DFT results

With HSE06, we obtain for C2Ge2SiSn3 (space group #6) a near-Fermi-level density of states (DOS, window half-width ≈ 0.4 eV) of 0.159 states/eV per atom.
With AM05, we obtain for GaNiSc (space group #74) a near-Fermi-level density of states (DOS, window half-width ≈ 0.4 eV) of 0.754 states/eV per atom.